- AgCrF4 (10-1) (P21/c), outermost layer F, subsurface F and AgCr, from the bulk band edges: HSE06 ionization potential (IP) 7.53 eV